{"compound": "SiCl adlayer on Si-terminated NbSi2(10-12)", "system": "1.53 nm² cell", "method": "rev-vdW-DF2", "remark": "the surface itself rearranges", "surface work function at 5.2 adsorbates/nm² [eV]": 5.43, "mean Bader partial charge summed over each adsorbate, at 5.2 adsorbates per square nanometer [e]": -0.21, "surface work function at 6.5 adsorbates/nm² [eV]": 5.45, "mean Bader partial charge summed over each adsorbate, at 6.5 adsorbates per square nanometer [e]": -0.16, "surface work function at 10.4 adsorbates/nm² [eV]": 5.39, "mean Bader partial charge summed over each adsorbate, at 10.4 adsorbates per square nanometer [e]": -0.11}
{"compound": "pseudomorphic Nb film on Al(110)", "system": "3 monolayers", "method": "r2SCAN+rVV10", "WF [eV]": 3.69, "d_min(first layer–Al_sub) [angstrom]": 2.79, "magnitude of the topmost atomic layer's Hirshfeld magnetic moment per atom (spin only) [μB]": 0.43, "top-layer d-band centroid relative to the Fermi energy [eV]": 0.79}
{"compound": "pseudomorphic Au on Ir(100)", "system": "2 monolayers", "method": "r2SCAN+rVV10", "WF [eV]": 5.26, "d_min(first layer–Ir_sub) [angstrom]": 2.88, "average Bader charge of the first-layer atoms [e]": -0.01, "magnitude of the topmost atomic layer's Hirshfeld magnetic moment per atom (spin only) [μB]": 0.00, "top-layer d-band centroid relative to the Fermi energy [eV]": -3.68}
{"compound": "AlNi", "space_group": "#221", "system": "freestanding 0.74 nm thick membrane with (111) surface orientation, made, 9 atomic layers, both faces Al-terminated, with 7.1 Cl atoms/nm² adsorbed in an ordered layer on the top face", "method": "RPBE on rescaled r2SCAN geometries", "remark": "this method missed its lab check on elements' work functions", "mean work function φ (upper and lower surfaces) [eV]": 5.13}